Simulation summary

| Crystal | System | Method | Remark | Maximum zone-center phonon frequency (no LO-TO splitting) [cm-1] |
|---|---|---|---|---|
| D019 Ti3Al | at 1.5 GPa | PBEsol | without LO-TO splitting | 330 |